Simulation summary

DFT-HSE06 gives CsCuCo2Cl8 (R-3) a magnitude of the largest Co magnetic moment within atomic spheres of 2.51 μB and a magnitude of the largest Cu magnetic moment within atomic spheres of 0.81 μB.

DFT-r2SCAN gives Ge4 Nb1 Ni15 (P4/mmm) a 450 nm reflectance of 57 %, a 550 nm reflectance of 63 %, a 633 nm reflectance of 67 % and a 650 nm reflectance of 68 %.

DFT-r2SCAN predicts that Au1 Sc2 Sn1 (I4/mmm) has a reflectance trough wavelength of 610 nm and a reflectance at the local minimum of the reflection spectrum of 35 %.

r2SCAN+U+rVV10 gives Br6 Mn1 Pa1 (R$\bar{3}$) an electron effective mass m* of 5.90 m₀.

DFT-r2SCAN predicts that Ba2 Ge2 Mg1 O7 (P$\bar{4}$2$_{1}$m) has an absolute value of the nuclear quadrupole coupling constant of magnesium of 7.65 MHz, a highest-frequency Mg NQR line of 2.30 MHz, an EFG tensor eigenvalue V$_{zz}$ for Ge of 9.04 ×10²¹ V/m², an electric field gradient asymmetry η at the germanium nucleus of 0.61, an absolute value of the nuclear quadrupole coupling constant of germanium of 42.8 MHz and a highest-frequency Ge NQR line of 6.92 MHz.

DFT-HSE06 gives Fe2 Mg1 O6 Pb1 (R3) a calculated bandgap of 2.46 eV.

DFT-r2SCAN gives La3InSn6 (Cmmm) an ε$_{1}$ at 633 nm of -5.1 and an Im(ε) at 633 nm of 21.

r2SCAN+rVV10 predicts that As4 Ba3 Ge2 (C2/c) has a convex hull distance ΔE$_{hull}$ of 0.0 meV per atom, a cohesive energy of 3.97 eV per atom and a theoretical density of 5.09 g/cm3.

DFT-r2SCAN gives Ba1 Ca2 Pt1 Y1 (P4/mmm) an imaginary part of the dielectric constant due to interband transitions at 0.5 eV of 42, an imaginary part of the dielectric constant due to interband transitions at 0.75 eV of 35, an imaginary part of the dielectric constant due to interband transitions at 1 eV of 26, an imaginary part of the dielectric constant due to interband transitions at 1.25 eV of 22, an imaginary part of the dielectric constant due to interband transitions at 1.5 eV of 15 and an imaginary part of the dielectric constant due to interband transitions at 2 eV of 12.

DFT-r2SCAN gives Ge2 La2 Pd1 (C2/m) an elastic stiffness constant C$_{44}$ of 34.1 GPa, an elastic stiffness constant C$_{55}$ of 43.2 GPa, an elastic stiffness constant C$_{66}$ of 30.0 GPa, an elastic stiffness constant C$_{15}$ of -4.9 GPa, an elastic stiffness constant C$_{25}$ of -7.1 GPa and an elastic stiffness constant C$_{35}$ of -18.7 GPa.

r2SCAN+rVV10 predicts that C$_{14}$H$_{12}$CdN$_{4}$O$_{2}$S$_{2}$ (P$\bar{1}$) has an EFG tensor eigenvalue V$_{zz}$ for Cd of 7.25 ×10²¹ V/m² and an electric field gradient asymmetry η at the cadmium nucleus of 0.15.

r2SCAN+rVV10 gives Au1 Cu1 In2 Te4 (I$\bar{4}$2m) an elastic shear modulus of 18.3 GPa, a Young's modulus of elasticity of 49.2 GPa, a Poisson ratio of 0.34, a theoretical density of 6.65 g/cm3, a bulk modulus (K) of 52.1 GPa and an elastic anisotropy (universal index) of 0.95.

DFT-r2SCAN predicts that La2 Rh3 Ru1 Si4 (P$\bar{4}$m2) has an absolute value of the nuclear quadrupole coupling constant of ruthenium of 10.2 MHz and a highest-frequency Ru NQR line of 3.06 MHz.

r2SCAN+rVV10 gives CoTa2S5 (Cmcm) a Drude plasma energy ħΩ_p of 0.54 eV, a r.m.s. Fermi speed of 1.31 ×10⁵ m/s, a bulk resistivity × electron mean free path of 246 ×10⁻¹⁶ Ω m², a minimum plasma frequency of 0.37 eV, a max. plasma freq. of 0.76 eV and a ρλ along the most favorable axis of 134 ×10⁻¹⁶ Ω m².

DFT-r2SCAN predicts that the 121Sb Mössbauer spectrum of GaSbO4 (I41md) has a Sb isomer shift δ (vs. InSb) of 8.35 mm/s, a Sb Mössbauer quadrupole coupling constant e²qQ of -2.95 mm/s, an EFG tensor eigenvalue V$_{zz}$ for Sb of 6.73 ×10²¹ V/m² and an electric field gradient asymmetry η at the antimony nucleus of 0.81.

DFT-r2SCAN predicts that Pd4BiAs (P21/m) has a density of states at the Fermi energy of 0.44 per eV per atom.

DFT-r2SCAN predicts that Ti2VPdN (P4/mmm) has a density of states at the Fermi energy of 0.34 per eV per atom.

DFT-r2SCAN gives berryite Ag$_{2}$Pb$_{3}$Bi$_{7}$Cu$_{3}$S$_{16}$ a bismuth 6s band centre (filled states only, valence band top at zero) of -10.99 eV, a number of electrons in occupied 6p states per Bi atom of 2.2, a number of electrons in occupied 3d states per Cu atom of 9.7, a copper 3d band centre (filled states only, valence band top at zero) of -2.14 eV, a number of electrons in occupied 3p states per S atom of 4.7 and a sulfur 3p band centre (filled states only, valence band top at zero) of -3.45 eV.

DFT-r2SCAN predicts that Cr1 Ir3 (Pm$\bar{3}$m) has an average Bader volume of Cr of 8.8 Å³ and an average Bader volume of Ir of 15.5 Å³.

DFT-r2SCAN gives Sr3Ta4O12F2 (R-3m) an electron density-of-states effective mass of 1.3 m₀, a conduction band effective density of states N$_{c}$ at room temperature of 3.8e+19 cm⁻³, a ΔE to next CB of 0.00 eV, an effective mass of holes of 3.0 m₀, a m*$_{DOS}$,h of 8.9 m₀ and a 300 K effective density of valence-band states N$_{V}$ of 6.7e+20 cm⁻³.

DFT-r2SCAN predicts that Ag1 Li3 Pu2 Se6 (C2/m) has an effective mass of electrons at an angle of 2° to the crystallographic a axis of 5.6 m₀ and an electron effective mass along the b axis of 16 m₀.

DFT-r2SCAN gives 119Sn Mössbauer spectroscopy of As3 Ca2 Cu4 Sn1 (P$\bar{4}$m2) a Sn Mössbauer shift δ (w.r.t. CaSnO$_{3}$ or SnO$_{2}$) of 2.16 mm/s, an electric quadrupole splitting at the tin nucleus of 2.03 mm/s, an EFG tensor eigenvalue V$_{zz}$ for Sn of -24.4 ×10²¹ V/m² and an electric field gradient asymmetry η at the tin nucleus of 0.00.

DFT-r2SCAN predicts that Ca2 Ho1 O6 Ta1 (P2$_{1}$/c) has an elastic shear modulus of 86.5 GPa, a Young's modulus of elasticity of 219 GPa, a Poisson ratio of 0.27, a theoretical density of 6.68 g/cm3, a bulk modulus (K) of 156 GPa and an elastic anisotropy (universal index) of 0.17.

DFT-r2SCAN predicts that Ce1 Ge1 Rh1 (Pnma) has a number of electrons in occupied 5d states per Ce atom of 2.3, a centre of gravity of the occupied Ce 5d states with respect to the Fermi energy of -2.55 eV, a number of electrons in occupied 4f states per Ce atom of 1.1, a centre of gravity of the occupied Ce 4f states with respect to the Fermi energy of -0.51 eV, a number of electrons in occupied 4d states per Rh atom of 8.3 and a centre of gravity of the occupied Rh 4d states with respect to the Fermi energy of -2.87 eV.

DFT-r2SCAN predicts that Au2 Pd3 Zr2 (C2/m) has a lightness (L*) of 76, a redness (a*) of 1, a color parameter b* of -1 and a CIELAB chroma of 1.

DFT-r2SCAN predicts that Rh1 Ti1 Zn2 (Pmmn) has an enthalpy of formation of -0.52 eV per atom.

r2SCAN+rVV10 predicts that PdCr2Ta4Se12 (C2/m) has an enthalpy of formation of -0.80 eV per atom.

DFT-r2SCAN gives Au4 In6 Rb1 (P$\bar{6}$m2) an Au 5d PDOS at E$_{F}$ (states/eV/Au atom) of 0.073, an In 5s PDOS at E$_{F}$ (states/eV/In atom) of 0.11 and an In 5p PDOS at E$_{F}$ (states/eV/In atom) of 0.34.

r2SCAN+rVV10 gives In2 Ni1 Se4 (P1) an elastic stiffness constant C$_{24}$ of -1.1 GPa, an elastic stiffness constant C$_{25}$ of -1.9 GPa, an elastic stiffness constant C$_{26}$ of -1.8 GPa, an elastic stiffness constant C$_{34}$ of -0.9 GPa, an elastic stiffness constant C$_{35}$ of 1.0 GPa and an elastic stiffness constant C$_{36}$ of 0.4 GPa.

r2SCAN+rVV10 predicts that Ge1 S1 Se1 (Pmm2) has a bulk modulus K of 30 GPa.

DFT-r2SCAN gives Ga3 La2 Rh1 Zn4 (P$\bar{4}$m2) an average Bader volume of La of 22.6 Å³, an average Bader volume of Rh of 21.5 Å³, an average Bader volume of Zn of 16.6 Å³ and an average Bader volume of Ga of 19.7 Å³.

DFT-r2SCAN predicts that Co3 Cr2 Ni3 (Pmmm) has an absorption cross section per particle volume (C$_{abs}$/V) for a small sphere immersed in water, 400 to 700 nm of 8.8 μm²/μm³ and an absorption cross section per particle volume (C$_{abs}$/V) for a small sphere immersed in water, 700 to 1350 nm of 3.0 μm²/μm³.